Simulation summary

Sc_Ir defect 0.3 Å beneath the Al/Ir-terminated (110) surface of IrAl by rev-vdW-DF2 → height of Sc above the clean surface's top atoms 0.25 Å, displacement of Sc from the lattice site 0.50 Å, distance from Sc to the nearest Ir 2.74 Å, distance from Sc to the nearest Al 2.89 Å, Bader charge of Sc 1.38 e, largest displacement of a host atom 0.32 Å
aqueous cleavage of the Si-O bond of Si(CH3)2-O in the ring Si(CH3)2O(SiH2O)3 (a cluster model of a low-k organosilicate) by F⁻, 3 further explicit waters, etchant at 1 mol/L, associative path by LC-ωPBE-D3(BJ)/SMD//B3LYP-D4 (remark: this method missed its lab check) → Gibbs energy of the reactant complex relative to the separated reactants (25 °C) 44.2 kJ/mol, Gibbs energy of the first transition state relative to the separated reactants (Si-F forms, 25 °C) 71.7 kJ/mol, Gibbs energy of the intermediate relative to the separated reactants (adduct, 25 °C) 69.3 kJ/mol, Gibbs energy of the second transition state relative to the separated reactants (Si-O breaks, 25 °C) 90.0 kJ/mol, Gibbs energy of the product complex relative to the separated reactants (25 °C) 62.6 kJ/mol
4H-SiC, Ti_Si-V_Si complex, on the hexagonal site of Si and the quasi-cubic site of Si, net spin 2 μB at charge -2 and 1 μB at charge -3 by DD-r2SCAN (remark: from an extrapolated curve; such barriers missed their lab check, and real ones can be far lower) → classical capture barrier from the configuration-coordinate curves (electron capture at charge -2) 0.07 eV
monoclinic HfO₂ [P2₁/c, no. 14], In_Hf-Lu_Hf complex, charge -1, spin 1/2, about C1 symmetry, nucleus: O with 2 Hf at 2.01 to 2.13 Å and 1 In at 2.11 Å, 2.85 Å from the atom with the most spin by HSE06 (remark: this charge is never the stable one) → net p spin on the atom (in its PAW sphere) 0.027 electrons
amorphous indium-zinc oxide (1:3 In:Zn), O atom (bonded to 4 Zn; 2.84 Å from the defect) at an O vacancy with one H 3.2 Å away (charge -1; as H on metal; the missing O was bonded to 4 Zn; the metals nearest to the vacant site are Zn at 1.5 Å, Zn at 1.6 Å, Zn at 2.0 Å, Zn at 2.7 Å and Zn at 3.2 Å) by HSE06 on r2SCAN geometries (remark: such values missed their lab check; a learned potential made the glass; it may ionize in a larger cell; metals trap two of the electrons, and in HSE06 such forms are almost never as stable as charge +1; the sign means little, as η is near 1) → quadrupole coupling C_Q of ¹⁷O -2.20 MHz
the aqueous cleavage of the Al-N bond of AlCl2(H2O)-NH2 (a cluster model of AlN) by HF, 3 further explicit waters, etchant at 1 mol/L, a path on which the metal first binds the new group by ωB97M-V/SMD//B3LYP-D4 (remark: this method missed its lab check; the metal has fewer neighbors than in many solids, so may react far more easily than its film; the metal may hold too few waters; ωB97M-V's barriers on metals are below measured ones) → gas-phase electronic part of the Gibbs energy barrier at 25 °C 100.9 kJ/mol, continuum solvation part of the Gibbs energy barrier at 25 °C -35.0 kJ/mol, zero-point part of the Gibbs energy barrier at 25 °C -7.0 kJ/mol, thermal enthalpy part of the Gibbs energy barrier at 25 °C 0.7 kJ/mol, entropic (-TΔS) part of the Gibbs energy barrier at 25 °C -2.1 kJ/mol
O-vacancy defect with NH added, near the a-Al₂O₃/a-SiO₂ heterointerface, 0.6 Å into the amorphous Al2O3 from interface 1 by HISS (remark: one site in one model; shallow levels aren't counted) → stable charge with the Fermi level at the VBM of amorphous Al2O3 2 e, stable charge with the Fermi level at the CBM of amorphous Al2O3 0.00 e
h-BN [P63/mmc], O on N's site next to O on N's site, at the measured lattice, charge -1, spin 1/2, about C1 symmetry by HSE06 → net spin on all the B atoms 0.83 electrons, net spin on all the N atoms 0.08 electrons, net spin on all the O atoms 0.09 electrons
10-cation-layer free-standing (010) slab of C2/m θ-Al₂O₃, indexed on a 11.8 × 2.9 × 5.6 Å cell, bare by r2SCAN+rVV10 (remark: this method missed its lab check) → change from the bulk in the spacing between cation layers 1 and 2 (counted from the surface, mean of both faces) 13.9 %, change from the bulk in the spacing between cation layers 2 and 3 (counted from the surface, mean of both faces) -3.4 %, change from the bulk in the spacing between cation layers 3 and 4 (counted from the surface, mean of both faces) 1.8 %, change from the bulk in the spacing between cation layers 4 and 5 (counted from the surface, mean of both faces) -0.9 %, change from the bulk in the spacing between cation layers 5 and 6 (counted from the surface, mean of both faces) 0.6 %
reaction RuO(EtCp)* → RuO* + (EtCp)* on Ru(10-11) by RPBE//rev-vdW-DF2 (remark: DFT didn't follow the whole path) → activation barrier from the adsorbed reactant 1.85 eV
zinc-blende GaAs [F-43m], interstitial W, charge +3, spin 3/2, about Td symmetry, nucleus: W with 4 Ga at 2.69 to 2.70 Å and 6 As at 2.80 to 2.81 Å, part of the defect and with the most spin by r2SCAN on HSE06 geometries (remark: transition-metal guests' couplings missed their lab check; the orbital term is left out, and may be large; the isotropic part lacks core polarization; in a test radical the isotropic part was over 25% off the all-electron value) → axial ¹⁸³W hyperfine coupling b (A∥ = a + 2b) 0.00 MHz
orthorhombic Sb₂Se₃ [Pnma, no. 62], Cᵢ defect by DD-RSH-CAM (remark: a lower state may be missing; this method missed its lab check) → transition level above valence band (+4/+2) 0.31 eV, transition level below conduction band (+4/+2) 1.06 eV, transition level above valence band (+2/-2) 0.67 eV, transition level below conduction band (+2/-2) 0.71 eV
dissociation of adsorbed SiBrCH₃ into adsorbed SiCH₃ and Br on Si/Ti-terminated C54 TiSi₂(131) (a < b < c setting) by rev-vdW-DF2 → Si-Br distance in the transition state (breaking bond) 2.61 Å, magnitude of the transition state's imaginary frequency (rigid slab) 40 cm-1, net Bader charge on the adsorbate in the transition state -0.41 e, zero-point correction to the forward barrier 0.00 eV
beta-Ga₂O₃, Al_Ga-Li_Ga complex, charge 0, spin 1, on the Ga site with 4 O at a mean 1.84 Å and the Ga site with 6 O at a mean 2.00 Å, about C1 symmetry, nucleus: O with 2 Ga at 1.89 to 2.01 Å and 1 Li at 1.96 Å, with the most spin by DD-PBE0 on HSE06 geometries → isotropic ¹⁷O hyperfine coupling a -30.3 MHz, axial ¹⁷O hyperfine coupling b (A∥ = a + 2b) -63.7 MHz, quadrupole coupling eQVzz/h of ¹⁷O -12.6 MHz, net spin on the atom (in its Voronoi cell) 0.834 electrons
amorphous In-Ga oxide (In:Ga = 1:1), O atom (bonded to 3 Ga; 2.73 Å from the defect) at an O vacancy (charge +2; the missing O was bonded to 1 In and 3 Ga; nearest metals Ga at 2.2 Å, Ga at 2.3 Å, Ga at 2.3 Å, In at 2.7 Å and Ga at 3.0 Å) by r2SCAN (remark: not checked against measurements; a learned potential made the glass; without the cell's charged background, about 0.2 eV higher per unit of positive charge; with the core hole its sign may differ) → initial-state O 1s binding-energy shift (relative to its element's mean in the defect-free film) 1.18 eV, initial-state O 1s binding-energy shift (relative to the same atom without the defect) 0.65 eV
α-cristobalite SiO₂(101) with a single-silanol surface concentration of 4.9 × 10¹⁴ cm⁻², reaction Mg-O-H* + InMe3 → Mg-O-InMe2* + CH4 (next cycle's ligand exchange; following O-H* + MgCp2 → O-Mg(C5H5)* + CpH and then O-Mg(C5H5)* + H2O → O-Mg(OH)* + CpH; the grafted Mg is bonded to two O and one OH of the surface), 1.63 nm² cell by transition-state theory on r2SCAN+rVV10 (remark: this method missed its lab check on barriers; the reference surface relaxed to a lower form; the starting fragment isn't quite the equation's) → log10 of the rate constant of crossing the barrier in s⁻¹ (from the adsorbed state, 100 °C) 10.5, log10 of the rate constant of crossing the barrier in s⁻¹ (from the adsorbed state, 200 °C) 11.0, log10 of the rate constant of crossing the barrier in s⁻¹ (from the adsorbed state, 300 °C) 11.4, log10 of the rate constant of crossing the barrier in s⁻¹ (from the adsorbed state, 400 °C) 11.6